First-principles data

When SrMnSeO6 (space group P312, #149) is calculated with r2SCAN+U, the atomic volume is 12.6 Å³/atom.